Task: estimate the r²SCAN result for tetragonal CaMo2Al4 (I4/mmm).
Answer: computed E_gap 0.00 eV